{"compound": "TaNb", "space_group": "Cmmm", "system": "(010) surface, 13.9 Å film", "method": "optB88-vdW", "remark": "doubtful: it includes the strain energy of another functional's geometry", "surface energy σ [J/m2]": 2.4}
{"compound": "TiAl₂", "space_group": "Fm3̄m, no. 225", "system": "(111) surface plane, 17.8 Å film", "method": "SCAN", "remark": "doubtful: it includes the strain energy of another functional's geometry", "surface energy σ [J/m2]": 1.4}